Task: estimate the PBEsol+D3(BJ)+U result for Zn_Cu in LaCuCdAs₂ (lanthanum copper cadmium arsenide) in P3m1 (1 in 6).
Answer: calculated energy gap between occupied and unoccupied states 0.000 eV

Q: What does vdW-DF2 give for Sn₅Ge₃Si₄ in P3m1?
A: The calculated energy gap between occupied and unoccupied states is 0.000 eV.

Task: estimate the HSE06 result for Cs substituting for Ba (7-fold site) in Ba3VO6 in Cmc21 (16.7% Cs).
Answer: calculated energy gap between occupied and unoccupied states 2.315 eV and highest spin magnetic moment among all atomic sites 0.754 μ_B

Task: estimate the AM05 result for Ta_Ti in SnB₂TiO₆ in R3̄ (1 in 4).
Answer: calculated energy gap between occupied and unoccupied states 0.000 eV

Task: estimate the HSE06 result for stannite-type CZGeSe.
Answer: calculated energy gap between occupied and unoccupied states 0.847 eV

Task: estimate the GGA-PBEsol result for O_F (site 1 of 2) in trirutile-type lithium hexafluorotitanate (4.17% O).
Answer: calculated energy gap between occupied and unoccupied states 0.700 eV

Task: estimate the r²SCANh result for Mo_Si (site 5 of 5) in 15R-carborundum in R3m (5% Mo).
Answer: calculated energy gap between occupied and unoccupied states 0.992 eV, total magnetic moment per cell 2 μ_B and highest spin magnetic moment among all atomic sites 1.114 μ_B

Q: What does HSE06 give for neutral V_Sb (site 1 of 8) in In₃GaAl₄Sb₈ (indium gallium aluminum antimonide) in Pm (32-atom cell)?
A: The calculated energy gap between occupied and unoccupied states is 0.000 eV.